Calculated properties

With r2SCAN+rVV10, we obtain for rhombohedral Cs4GeBr6 in No. 167 a ⟨V_Bader⟩(Cs) of 38.8 Å³, a ⟨V_Bader⟩(Ge) of 18.1 Å³ and a ⟨V_Bader⟩(Br) of 41.3 Å³.
Calculations on orthorhombic CoMgSi3 in No. 65 with r²SCAN yield a ⟨V_Bader⟩(Mg) of 6.0 Å³, a ⟨V_Bader⟩(Co) of 16.7 Å³ and a ⟨V_Bader⟩(Si) of 17.7 Å³.
Calculations on Y3AlC in Pm-3m with r²SCAN yield a ⟨V_Bader⟩(Y) of 17.4 Å³, a ⟨V_Bader⟩(Al) of 44.9 Å³ and a ⟨V_Bader⟩(C) of 19.5 Å³.
Calculations on monoclinic TaInOBr2Cl2 in No. 5 with r2SCAN+rVV10 yield a ⟨V_Bader⟩(In) of 27.2 Å³, a ⟨V_Bader⟩(Ta) of 10.7 Å³, a ⟨V_Bader⟩(O) of 14.4 Å³, a ⟨V_Bader⟩(Br) of 33.1 Å³ and a ⟨V_Bader⟩(Cl) of 28.6 Å³.
With r2SCAN+rVV10, we obtain for monoclinic KCrO6I in No. 14 a ⟨V_Bader⟩(K) of 18.5 Å³, a ⟨V_Bader⟩(Cr) of 7.3 Å³, a ⟨V_Bader⟩(I) of 16.2 Å³ and a ⟨V_Bader⟩(O) of 15.9 Å³.
Calculations on triclinic C15H19N in No. 2 with r2SCAN+rVV10 yield a ⟨V_Bader⟩(C) of 9.6 Å³, a ⟨V_Bader⟩(H) of 6.7 Å³ and a ⟨V_Bader⟩(N) of 11.5 Å³.
With r²SCAN, we obtain for rhombohedral Ag2PtCa4 in No. 166 a ⟨V_Bader⟩(Ca) of 16.2 Å³, a ⟨V_Bader⟩(Pt) of 36.1 Å³ and a ⟨V_Bader⟩(Ag) of 43.5 Å³.
With r2SCAN+rVV10, we obtain for monoclinic IrLa4TeSe2 in No. 10 a ⟨V_Bader⟩(La) of 23.3 Å³, a ⟨V_Bader⟩(Ir) of 35.8 Å³, a ⟨V_Bader⟩(Te) of 39.3 Å³ and a ⟨V_Bader⟩(Se) of 34.6 Å³.
Calculations on monoclinic PuPbBr6 in No. 12 with r2SCAN+rVV10 yield a ⟨V_Bader⟩(Pb) of 25.1 Å³, a ⟨V_Bader⟩(Pu) of 19.2 Å³ and a ⟨V_Bader⟩(Br) of 39.2 Å³.
Calculations on rhombohedral Ga2Zn2Ir3 in No. 166 with r²SCAN yield a ⟨V_Bader⟩(Ir) of 19.0 Å³, a ⟨V_Bader⟩(Zn) of 12.5 Å³ and a ⟨V_Bader⟩(Ga) of 11.3 Å³.
With r²SCAN, we obtain for tetragonal Rh2CrTi3 in No. 123 a ⟨V_Bader⟩(Ti) of 10.0 Å³, a ⟨V_Bader⟩(Cr) of 16.4 Å³ and a ⟨V_Bader⟩(Rh) of 20.1 Å³.
Calculations on monoclinic C4H3FN2O2 in No. 14 with r2SCAN+rVV10 yield a ⟨V_Bader⟩(C) of 6.9 Å³, a ⟨V_Bader⟩(H) of 3.1 Å³, a ⟨V_Bader⟩(O) of 16.7 Å³, a ⟨V_Bader⟩(N) of 12.8 Å³ and a ⟨V_Bader⟩(F) of 14.8 Å³.